First-principles data

- the reactant complex of the gas-phase oxidative addition MoCl4 + SiHCl3 → MoH(SiCl3)Cl4, triplet: PW6B95-D3(BJ)//ωB97X-D3(BJ) (remark: not checked against measurements) enthalpy at 298 K relative to the separated reactants -13.9 kJ/mol
- reactant complex of the gas-phase protolysis Ru(Me-amd)2(CO)2 + HCOOH → Ru(Me-amd)(HCOO)(CO)2 + HMe-amd, singlet; HMe-amd: N,N'-dimethylacetamidine, Me-amd: N,N'-dimethylacetamidinate: PBE0-D3(BJ)//ωB97X-D3(BJ) (remark: not checked against measurements) enthalpy at 298 K relative to the separated reactants -49.0 kJ/mol
- intermediate in the gas-phase exchange of ligands between HfH2(CH3O)2 and BH3 to give HfH3(CH3O) and BH2OCH3, singlet, with both the old and the new bonds: r2SCAN-D4//ωB97X-D3(BJ) (remark: not checked against measurements) enthalpy at 298 K relative to the separated reactants -126.8 kJ/mol
- the reactant complex of the gas-phase protolysis Rh(MeCp)(chd) + HCOOH → Rh(HCOO)(chd) + MeCpH, singlet; MeCpH: 1-methylcyclopentadiene, chd: 1,3-cyclohexadiene: r2SCAN-D4//ωB97X-D3(BJ) (remark: not checked against measurements) enthalpy at 298 K relative to the separated reactants -30.4 kJ/mol
- intermediate in the gas-phase exchange of ligands between MoOF4 and BCl3 to give MoOClF3 and BCl2F, singlet, with both the old and the new bonds: PBE0-D3(BJ)//ωB97X-D3(BJ) (remark: not checked against measurements) enthalpy at 298 K relative to the separated reactants 5.7 kJ/mol
- the reactant complex of the gas-phase ligand exchange Sb(N(CH3)2)3 + AlH3 → SbH(N(CH3)2)2 + AlH2(N(CH3)2), singlet: ωB97M-V//ωB97X-D3(BJ) (remark: not checked against measurements) enthalpy at 298 K relative to the separated reactants -137.2 kJ/mol
- reactant complex of the gas-phase protolysis Co(tmeda)Cl2 + HN(CH3)2 → Co(N(CH3)2)(tmeda)Cl + HCl, quartet; tmeda: tetramethylethylenediamine: PBE0-D3(BJ)//ωB97X-D3(BJ) (remark: not checked against measurements) enthalpy at 298 K relative to the separated reactants -58.5 kJ/mol
- the reactant complex of the gas-phase abstraction Zn(C2H5)2 + CH3 → Zn(C2H4)(C2H5) + CH4, doublet: r2SCAN-D4//ωB97X-D3(BJ) (remark: not checked against measurements) enthalpy at 298 K relative to the separated reactants -18.1 kJ/mol
- entrance-channel complex of the gas-phase Mo(CH2CHCH2)4 + Al(CH3)3 → Mo(CH2CHCH2)3(CH3) + Al(CH2CHCH2)(CH3)2 exchange reaction, singlet: PBE0-D3(BJ)//ωB97X-D3(BJ) (remark: not checked against measurements) enthalpy at 298 K relative to the separated reactants -36.2 kJ/mol
- the reactant complex of the gas-phase protolysis Nb(OH)3F2 + H2O → Nb(OH)4F + HF, singlet: r2SCAN-D4//ωB97X-D3(BJ) (remark: not checked against measurements) enthalpy at 298 K relative to the separated reactants -54.0 kJ/mol
- the reactant complex of the gas-phase protolysis SiH2I2 + (CH3)2NNH2 → SiHI2NHN(CH3)2 + H2, singlet: ωB97M-V//ωB97X-D3(BJ) (remark: not checked against measurements) enthalpy at 298 K relative to the separated reactants -32.2 kJ/mol
- reactant complex of the gas-phase protolysis Hf(N(CH3)2)4 + (CH3)2NNH2 → Hf(CH3N(CH3)NH)(N(CH3)2)3 + HN(CH3)2, singlet: ωB97M-V//ωB97X-D3(BJ) (remark: not checked against measurements) enthalpy at 298 K relative to the separated reactants -57.2 kJ/mol
- reactant complex of the gas-phase ligand exchange Rh(hfac)(CO)2 + AlH(CH3)2 → RhH(CO)2 + Al(hfac)(CH3)2, singlet; hfac: hexafluoroacetylacetonate: r2SCAN-D4//ωB97X-D3(BJ) (remark: not checked against measurements) enthalpy at 298 K relative to the separated reactants -91.0 kJ/mol
- reactant complex of the gas-phase ligand exchange Cu(P(CH3)3)(acac) + BH3 → CuH(P(CH3)3) + BH2OC(CH3)(CHC(CH3)(O)), singlet; acac: acetylacetonate: PW6B95-D3(BJ)//ωB97X-D3(BJ) (remark: not checked against measurements) enthalpy at 298 K relative to the separated reactants -122.6 kJ/mol
- the reactant complex of the gas-phase abstraction ScCp2Cl + SiCl3 → ScCp2 + SiCl4, doublet: PBE0-D3(BJ)//ωB97X-D3(BJ) (remark: not checked against measurements) enthalpy at 298 K relative to the separated reactants -59.6 kJ/mol
- PtCl2(CO)2···CH3CH2OH precursor complex on the gas-phase protolysis pathway to Pt(CH3CH2O)Cl(CO)2 + HCl, singlet: PW6B95-D3(BJ)//ωB97X-D3(BJ) (remark: not checked against measurements) enthalpy at 298 K relative to the separated reactants -25.0 kJ/mol
- post-reactive complex for PtF6 + Al(CH3)2Cl → PtClF5 + Al(CH3)2F (ligand exchange, gas phase), triplet: PBE0-D3(BJ)//ωB97X-D3(BJ) (remark: not checked against measurements; strong spin-orbit coupling is left out) enthalpy at 298 K relative to the separated reactants -421.7 kJ/mol
- pre-reaction complex of the gas-phase protonolysis CoCl2 + (CH3)2NNH2 → Co(CH3N(CH3)NH)Cl + HCl, quartet: r2SCAN-D4//ωB97X-D3(BJ) (remark: not checked against measurements) enthalpy at 298 K relative to the separated reactants -135.3 kJ/mol
- intermediate in the gas-phase exchange of ligands between WO2Cl2 and AlH(CH3)2 to give WH(O)2Cl and Al(CH3)2Cl, singlet, with both the old and the new bonds: PW6B95-D3(BJ)//ωB97X-D3(BJ) (remark: not checked against measurements) enthalpy at 298 K relative to the separated reactants -109.1 kJ/mol
- product complex of the gas-phase ligand exchange Rh(hfac)(CO)2 + SiH2Cl2 → RhH(CO)2 + SiHCl2OC(CF3)(CHC(CF3)(O)), singlet; hfac: hexafluoroacetylacetonate: PW6B95-D3(BJ)//ωB97X-D3(BJ) (remark: not checked against measurements) enthalpy at 298 K relative to the separated reactants 16.6 kJ/mol
- the reactant complex of the gas-phase abstraction Pt(CH3)2(CO)2 + OH → Pt(CH2)(CH3)(CO)2 + H2O, doublet: r2SCAN-D4//ωB97X-D3(BJ) (remark: not checked against measurements) enthalpy at 298 K relative to the separated reactants -62.9 kJ/mol
- YCl3···H2O2 precursor complex on the gas-phase protolysis pathway to Y(OOH)Cl2 + HCl, singlet: PBE0-D3(BJ)//ωB97X-D3(BJ) (remark: not checked against measurements) enthalpy at 298 K relative to the separated reactants -105.9 kJ/mol
- the product complex of the gas-phase ligand exchange Pt(CH3)2(cod) + BCl3 → Pt(CH3)(cod)Cl + BCl2CH3, singlet; cod: 1,5-cyclooctadiene: PW6B95-D3(BJ)//ωB97X-D3(BJ) (remark: not checked against measurements) enthalpy at 298 K relative to the separated reactants -91.5 kJ/mol
- reactant complex of the gas-phase abstraction Cu(iPr-amd) + O → Cu(CH3CH(CH3)NC(CH3)NC(CH3)CH3) + OH, triplet; iPr-amd: N,N'-diisopropylacetamidinate: ωB97M-V//ωB97X-D3(BJ) (remark: not checked against measurements) enthalpy at 298 K relative to the separated reactants -249.8 kJ/mol
- the reactant complex of the gas-phase protolysis AlH(CH3)2 + HN(CH3)2 → Al(N(CH3)2)(CH3)2 + H2, singlet: ωB97M-V//ωB97X-D3(BJ) (remark: not checked against measurements) enthalpy at 298 K relative to the separated reactants -121.4 kJ/mol
- intermediate of the gas-phase ligand exchange Rh(acac)(cod) + SiCl4 → Rh(cod)Cl + SiCl3OC(CH3)(CHC(CH3)(O)), singlet, with both the old and the new bonds; acac: acetylacetonate, cod: 1,5-cyclooctadiene: r2SCAN-D4//ωB97X-D3(BJ) (remark: not checked against measurements) enthalpy at 298 K relative to the separated reactants 31.7 kJ/mol
- entrance-channel complex of the gas-phase RhHF5 + AlH3 → RhH2F4 + AlH2F exchange reaction, quartet: PW6B95-D3(BJ)//ωB97X-D3(BJ) (remark: not checked against measurements; a species has a lower, rearranged form) enthalpy at 298 K relative to the separated reactants -394.5 kJ/mol
- entrance-channel complex of the gas-phase Sc(C2H5)Br2 + Zn(C2H5)2 → Sc(C2H5)2Br + Zn(C2H5)Br exchange reaction, singlet: PBE0-D3(BJ)//ωB97X-D3(BJ) (remark: not checked against measurements) enthalpy at 298 K relative to the separated reactants -129.0 kJ/mol
- intermediate in the gas-phase exchange of ligands between ScCl3 and Ga(CH3)3 to give Sc(CH3)Cl2 and Ga(CH3)2Cl, singlet, with both the old and the new bonds: ωB97M-V//ωB97X-D3(BJ) (remark: not checked against measurements) enthalpy at 298 K relative to the separated reactants -118.9 kJ/mol
- product complex of the gas-phase abstraction Co(tmeda)Cl2 + OH → Co(CH3N(CH2)CH2CH2N(CH3)CH3)Cl2 + H2O, triplet; tmeda: tetramethylethylenediamine: PBE0-D3(BJ)//ωB97X-D3(BJ) (remark: not checked against measurements; spin-contaminated) enthalpy at 298 K relative to the separated reactants -176.0 kJ/mol
- product complex (PC) of the gas-phase protolysis reaction Ta(N(CH3)2)5 + H2O2 → Ta(N(CH3)2)4(OOH) + HN(CH3)2, singlet: ωB97M-V//ωB97X-D3(BJ) (remark: not checked against measurements) enthalpy at 298 K relative to the separated reactants -115.7 kJ/mol
- RhF6···HCl precursor complex on the gas-phase protolysis pathway to RhClF5 + HF, quartet: ωB97M-V//ωB97X-D3(BJ) (remark: not checked against measurements) enthalpy at 298 K relative to the separated reactants -4.4 kJ/mol